DFT results

crystal; system; theory; kinetic energy of AlF₂ along the surface normal at t = 8.11 fs [eV]; kinetic energy of AlF₂ along the surface normal at t = 16.72 fs [eV]; kinetic energy of AlF₂ along the surface normal at t = 27.32 fs [eV]; kinetic energy of AlF₂ along the surface normal at t = 40.53 fs [eV]; kinetic energy of AlF₂ along the surface normal at t = 54.21 fs [eV]; kinetic energy of AlF₂ along the surface normal at t = 72.61 fs [eV]
fluorinated α-Al2O3(0001), with 5.1 terminal F and 5.1 bridging F per nm²; recoil ejection of AlF2 from the surface, kick along the outward normal to the group AlF2 as a whole with ligands that it shared with its neighbours, which has 2 Al-O and 2 F-Al bonds to the surface and whose Al lies 1.61 Å below the highest atom, 1.37 nm² cell at 0 K, one trajectory after a recoil of 14.82 eV; r²SCAN molecular dynamics; 12.91; 9.63; 6.58; 4.36; 3.15; 2.28